First-principles data

- the reaction SiClI* → SiI* + Cl* on Co/Si-terminated CoSi2(110): rev-vdW-DF2 (remark: the barrier may be too low, as DFT didn't follow the whole path) chlorine-silicon distance in the activated complex (bond being broken) 2.69 Å, ν_imag of the transition state (magnitude, slab frozen) 29 cm⁻¹, transition-state net Bader charge of the adsorbate -0.40 e, ZPE difference between transition state and initial state -0.02 eV
- CuCl₂(001), reaction Cu* + 2 Cl* + CH3SH(g) → Cu vacancy + CuCl(SCH3)(g) + HCl(g) at a top Cu atom (originally bonded to 4 Cl), periodic surface cell, 1.67 nm² in area: RPBE//r²SCAN+rVV10 (remark: r2SCAN+rVV10 missed its lab check on which materials etch; a lower magnetic state may exist; its electronic state is in doubt) overall reaction energy per removed atom 1.03 eV
- initial complex formed between SiCl₃OH and H₂O in the gas phase before protolytic cleavage to SiCl₂(OH)₂ and HCl, S = 0: PBE0-D3(BJ)//ωB97X-D3(BJ) (remark: not checked against measurements) enthalpy change from the free reactants at 298 K -31.4 kJ mol⁻¹
- NiO(100) at zero adsorbate coverage, etch step SOCl2(g) → Cl (on 1 Ni) + SOCl (on 2 Ni and 1 O), with the surface's Ni-O parted (SOCl2 breaking its S-Cl bond), periodic surface cell, 1.38 nm² in area: rev-vdW-DF2//r²SCAN+rVV10 (remark: not checked against measurements; no Hubbard U; the path starts from an adduct; the saddle covers only a later part of the step; the saddle covers only part of the step; the saddle may be that of another motion) transition-state energy relative to the final state, ETS − EFS 0.09 eV
- reaction in water in which HOCl oxidizes the Si–H bond of SiH(SiH₃)₂–H (a molecular model of silicon), one-step oxidation pathway at c_etchant = 1 M, model with 3 additional explicit H₂O: ωB97M-V/SMD//B3LYP-D4 (remark: this method missed its lab check; the change with temperature is unreliable; only the oxidant's O transfer was searched, and its Cl transfer may be much faster) log10(k_Eyring/s⁻¹) per bond at 80 °C with 1 mol/L etchant -9.3
- the reaction RhCl3* → RhCl2* + Cl* on Si-terminated MnP-type RhSi(011) (axes b < a < c) precovered with 7.6 CH3 per nm², 1.58 nm² cell: rev-vdW-DF2 (remark: the layer rearranges into a higher form than its reference, and a lower one may exist; the search may have missed a lower arrangement of the layer) rhodium-chlorine distance in the activated complex (bond being broken) 2.93 Å, ν_imag of the transition state (magnitude, slab frozen) 51 cm⁻¹, transition-state net Bader charge of the adsorbate -1.40 e, ZPE difference between transition state and initial state -0.01 eV
- MgO [Fm-3m], B on Mg's site next to N on O's site, charge 0, Cs symmetry, atom: the defect's N, with 1 B, 5 Mg and 2 O as neighbours: r²SCAN highest local vibrational mode (LVM) frequency with only this atom allowed to move 882 cm⁻¹, single-atom vibrational frequency along the axis of intermediate stiffness with all other atoms frozen 590 cm⁻¹, lowest principal Einstein frequency of the atom with the rest of the lattice held fixed 523 cm⁻¹
- HZO (HfZrO₄) [Pc], aluminum-lanthanum pair (Al_Hf–La_Zr), polar orthorhombic phase, Hf and Zr in alternate (001) planes, charge -1, spin 1/2, about C1 symmetry, nucleus: O with 1 Hf at 2.11 Å, 1 O at 2.11 Å and 2 Zr at 2.14 to 2.18 Å, 2.11 Å from the atom with the most spin: HSE (remark: this charge is never the stable one) ¹⁷O Fermi contact term -74.3 MHz, ¹⁷O anisotropic hfi parameter (A∥ − a)/2 -76.6 MHz, eQV_zz/h at the ¹⁷O nucleus -6.54 MHz, quadrupolar asymmetry parameter ηQ 0.27, N↑ − N↓ in the atom's Voronoi cell 0.462 electrons, PAW-sphere s spin population of the atom 0.012 electrons
- In-Ga-Zn oxide (amorphous, 1:4:1 metal atomic ratio), O atom (bonded to 1 In, 1 Ga and 1 Zn; 3.51 Å from the defect) at an O vacancy (charge +2; the missing O was bonded to 2 Ga and 1 Zn; nearest metals Ga at 2.0 Å, Ga at 2.3 Å, Ga at 2.6 Å, Zn at 2.7 Å and In at 3.4 Å): HSE06 on r²SCAN geometries (remark: such values missed their lab check; a learned potential made the glass; includes a lasting rearrangement of the glass) C_Q(¹⁷O) -3.58 MHz
- orthorhombic titanium disilicide (TiSi₂) [Fddd], randomly distributed substitutional S on Si sites, 9% of Si sites, equivalent to 6.2 per 100 total lattice sites: GGA-PBEsol rms displacement u_rms of atoms from their lattice sites 0.07 Å, max. principal strain vs. ideal crystal of equal volume, any cell, ±2 % points 0.4 %
- the first intermediate in the aqueous cleavage of the Si-O bond of Si(NH2)2(OH)-OSiH3 (a cluster model of silicon oxynitride) by HF2⁻ with NH4⁺, 3 further explicit waters, etchant at 1 mol/L, its parts already together, associative path; at this point: adduct: B3LYP-D4/C-PCM internuclear distance of the scissile Si–O bond to the leaving group 1.675 Å, new Si–F bond length 1.717 Å, angle θ between the newly formed bond and the bond to the leaving group (LG) 92 °
- pristine (110) facet of Ta, ordered monolayer of the carboxylic acid C3H6O2 (R-COOH → RCOO* + ½ H2, R = ethyl): BEEF-vdW on rev-vdW-DF2 geometries (remark: not checked against measurements; a small difference, which magnifies errors; at one density or more, a carboxylate has bent over, and binds through its carbon too) grafting energy per additional molecule between grafting densities of 3.72 and 4.35 nm⁻² (negative = favourable) -1.7 eV, grafting energy per additional molecule between grafting densities of 4.35 and 5.21 nm⁻² (negative = favourable) -2.1 eV
- In-Ga-Zn oxide (amorphous, 1:1:2 metal atomic ratio), O atom (bonded to 1 In, 1 Ga and 1 Zn; 3.34 Å from the defect) at an O vacancy (charge 0; the missing O was bonded to 1 In, 1 Ga and 2 Zn; nearest metals Zn at 1.8 Å, In at 1.9 Å, Zn at 1.9 Å, Ga at 2.5 Å and Zn at 3.4 Å): HSE06 on r²SCAN geometries (remark: such values missed their lab check; a learned potential made the glass) C_Q(¹⁷O) 5.80 MHz
- ZrSiO4 [I41/amd], vacancy of O, charge +1, spin 1/2, about Cs symmetry, nucleus: Si with 3 O at 1.61 Å, with the most spin: HSE (remark: this charge is never the stable one; the isotropic part lacks core polarization) smallest-magnitude principal value of the ²⁹Si hyperfine tensor -451 MHz, median-magnitude eigenvalue of A(²⁹Si) -452 MHz, ²⁹Si HF tensor principal value Aii (largest in magnitude) -574 MHz
- corundum (aluminium oxide), lanthanum-hydrogen pair (La_Al–Hᵢ), charge 0, spin 1/2, about C1 symmetry, nucleus: O with 3 Al at 1.86 to 1.92 Å, 1 H at 2.01 Å and 1 La at 2.49 Å, 2.01 Å from the atom with the most spin: PBEsol on HSE06 geometries (remark: this charge is never the stable one) ¹⁷O Fermi contact term -48.1 MHz, ¹⁷O anisotropic hfi parameter (A∥ − a)/2 -13.7 MHz, eQV_zz/h at the ¹⁷O nucleus 2.70 MHz, N↑ − N↓ in the atom's Voronoi cell 0.080 electrons
- reaction 5 Ni(Me-amd)2(g) + 7/2 Al(CH3)3(g) → Ni5Al3(s) + 1/2 Al(Me-amd)(CH3)2(g) + 19/2 CH3CHNCH3(g) + 19/2 HCN(g) + 19/2 CH4(g), Me-amd: N,N'-dimethylacetamidinate: CCSD(T) with measured sublimation enthalpies and rev-vdW-DF2's formation energy of the solid reaction enthalpy at 298 K -0.63 eV
- Ta_2 on OH-covered monoclinic HfO₂(-111) (terminal OH: 2.3 nm⁻², bridging OH: 2.3 nm⁻²), lowest-energy structure found, surface reactions included: r²SCAN+rVV10 (remark: this method missed its lab check; may include a change of the surface itself; it reacts with the surface, and a lower structure may well be missing) −E_form per atom of the adsorbed cluster, relative to isolated adatoms (positive = stable) 1.32 eV
- NH₂/H-terminated GaN(10-10) (one NH₂ on each top-layer Ga, one H on each top-layer N), O atom (in CO; bonded to C; accepting an H bond from N) of reacted CO (turned into CH2NO (with NH2 from the slab, on Ga)), adsorbed at a surface density of 1.01 × 10¹⁴ per cm²: HSE06 ΔSCF on r²SCAN+rVV10 geometries (remark: not checked against measurements; other products may be lower) O 1s binding energy shift relative to O bonded to C in gas-phase CO -7.25 eV
- amorphous indium-gallium oxide (1:5 In:Ga), Ga atom (bonded to 6 O; 3.93 Å from the defect) at an O vacancy (charge +2; the missing O was bonded to 3 Ga; nearest metals Ga at 1.6 Å, Ga at 2.0 Å, Ga at 2.1 Å, In at 2.9 Å and Ga at 3.6 Å): HSE06 on r²SCAN geometries (remark: such values missed their lab check; a learned potential made the glass) C_Q (e²qQ/h) of ⁷¹Ga -25.2 MHz
- hexagonal tantalum mononitride (TaN) [P-6m2], platinum diffusion via vacancies, substitutional on the N site, paired with a N vacancy, chemical potentials limited by the elemental phases or spontaneous vacancy formation, competing compounds neglected: PBEsol on r²SCAN geometries (remark: the same calculation in r2SCAN missed its lab check; an upper bound; diffusion in real samples may be far faster) diffusion activation energy at the equilibrium vacancy concentration under Ta-rich conditions 5.41 eV, diffusion activation energy at the equilibrium vacancy concentration under N-rich conditions 8.08 eV
- SiF₃N(CH₃)₂_ads → SiF₂N(CH₃)₂_ads + F_ads on silicon-terminated Mo₅Si₃(110): r²SCAN+rVV10//rev-vdW-DF2 (remark: the same calculation in rev-vdW-DF2 missed its lab check) forward barrier Ea,fwd, referenced to the adsorbed reactant 0.77 eV, transition-state energy referenced to the vapor-phase reactant 0.25 eV
- reaction Ru(CO)4* → Ru(CO)3* + CO* on Ru/Si-terminated CsCl-type RuSi(110) precovered with 4.1 CO per nm², slab area 0.97 × 10⁻¹⁴ cm² per cell: r²SCAN+rVV10//rev-vdW-DF2 (remark: the same calculation in rev-vdW-DF2 missed its lab check on clean surfaces' barriers; the barrier may be too high, as the path starts above the reactants' lowest state; the saddle has no imaginary mode on a rigid slab; the clean surface's value is doubtful) TS energy shift, covered minus clean surface, gas-referenced 0.07 eV
- antipolar Pbca-Hf₀.₅Zr₀.₅O₂ with 3.12% of the host cations replaced by strontium and 1.56% of the oxygen sites left vacant to compensate, Zr₁₆Hf₁₅SrO₆₃ SQS supercell, one configuration, matched to the polar phase's (111) plane at +3% biaxial strain, own lowest-energy orientation: HSE06 on r²SCAN+rVV10 geometries (remark: not checked against measurements) calculated bandgap energy (counting any defect levels) 5.38 eV
- amorphous indium-gallium oxide (1:2 In:Ga), In atom (bonded to 6 O; 3.86 Å from the defect) at an O vacancy holding two H (charge 0; as two H on metals; the missing O was bonded to 3 Ga; nearest metals Ga at 1.9 Å, Ga at 2.3 Å, Ga at 2.7 Å, Ga at 3.0 Å and Ga at 3.3 Å): LAK on r²SCAN geometries (remark: such values missed their lab check, which had only other elements; a learned potential made the glass; includes a lasting rearrangement of the glass) QCC C_Q for In-115 203 MHz
- clean Au(100) surface after uptake of 3.0 H atoms/nm², removal of one surface atom as AuH(g), periodic surface cell, 1.34 nm² in area: rev-vdW-DF2//r²SCAN+rVV10 (remark: not checked against measurements; an upper bound) removal energy at the easiest site found, with any ligands taken from the surface 2.75 eV
- clean Cu(110) + 11.2 Cl/nm², recoil ejection of Cu from the surface, single MD trajectory, 4.862 eV outward normal recoil of Cu (3 Cu-Cu, 3 Cu-Cl surface bonds, depth 0.84 Å below the top atom), cell area 0.72 nm², 0 K: r²SCAN molecular dynamics angle of departure from the surface normal as the recoiling CuCl comes clear 29 °, lateral kinetic energy of CuCl as it clears the surface 0.06 eV, kinetic energy of the CuCl group about its centre of mass as it comes free 0.18 eV, slab kinetic energy as CuCl clears the surface 1.02 eV, max atomic displacement (slab atoms, at the time of CuCl escape) 1.83 Å
- hydroxylated (0001) slab of hexagonal La₂O₃ (OH coverage: 10.0 nm⁻²), C atom (in C7H11NZr; bonded to 3 H and N; one of 2 alike) of the adsorbed product of the step O-H* + O-Zr(C5H5)(NMe2)2* → (O)2Zr(C5H5)(NMe2)* + HNMe2 (earlier: ZrCp(NMe2)3 binds at O-H and loses NMe2 as HNMe2), adsorbed at a surface density of 0.83 × 10¹⁴ per cm²: r²SCAN on r²SCAN+rVV10 geometries (remark: one of several forms of this termination; the surface is metastable, as it has a lower form; the product may have lower forms; a little less sure, as it converged slowly) C Bader charge (core-hole state, incl. hole charge) -0.76 e, adsorbate's uptake of Bader electrons in response to core ionisation (overstates the charge transfer) 0.14
- 4H-silicon carbide, arsenic-phosphorus pair (As_Si–P_C), hexagonal (h) C site and quasicubic (k) Si site, spin moment 0 μB (q = +2) and 1 μB (q = +1), metastable at q = +2: r²SCAN (remark: the same atoms are lower as another defect; one charge is never the lowest (negative U); the pair isn't bound at some charges; from an extrapolated curve; such values missed their lab check) E_rel (q = +1, from the q = +2 geometry) 0.49 eV, Huang-Rhys parameter for charge state +1, from the relaxed geometry of charge state +2 15
- amorphous indium-zinc oxide (2:1 In:Zn), In atom (bonded to 6 O; 2.49 Å from the defect) at an O vacancy holding one H (charge -1; as H on metal; the missing O was bonded to 3 In and 1 Zn; nearest metals In at 1.9 Å, In at 2.1 Å, In at 2.6 Å, Zn at 2.7 Å and In at 2.9 Å): LAK on r²SCAN geometries (remark: such values missed their lab check, which had only other elements; a learned potential made the glass; it may ionize in a larger cell; metals trap two of the electrons, and in HSE06 such forms are almost never as stable as charge +1) QCC C_Q for In-115 -199 MHz
- clean (110) face of InAs, reaction GeH4(g) → GeH3* + H* (dissociative adsorption; GeH3 goes to the In atom and H to the As atom) at two bonded surface atoms (bare In and bare As), slab model with a 1.57 nm² lateral cell: r²SCAN+rVV10 (remark: not checked against measurements) binding energy before reaction (negative if bound) -0.34 eV, overall reaction energy, from the separated reactants to the product -0.15 eV, reaction energy at the most stable site found, from separated reactants to product -0.50 eV
- amorphous Ga-Zn oxide (Ga:Zn = 1:2), O atom (neighbours Zn at 1.90 Å (which has 4 O), Zn at 1.96 Å (4 O), Zn at 1.96 Å (4 O); 5.65 Å from the defect) at an O vacancy holding one H (charge 0; as H on metal; the missing O was bonded to 2 Ga and 1 Zn; nearest metals Zn at 1.6 Å, Ga at 2.0 Å, Ga at 2.6 Å, Ga at 3.2 Å and Zn at 3.2 Å): LAK on r²SCAN geometries (remark: a learned potential made the glass; it may ionize in a larger cell; this form is never the stable one in HSE06) integrated s spin density within the atom's PAW sphere 0.006 electrons, p spin population ρp inside the atom's PAW sphere 0.054 electrons
- added boron atom in amorphous Ti₃₅Al₁₅N₅₀, in one cell, at the highest saddle of the easiest endless path, with nearby atoms N 1.37, Ti 2.00, Ti 2.06, Ti 2.18, Ti 2.40 Å away, without zero-point energy: RPBE on rescaled r²SCAN geometries (remark: not checked against measurements; for H in metallic glasses such barriers are mostly above the measured ones; a learned potential made the glass) activation energy of permeation per atom, relative to α-rhombohedral B 2.68 eV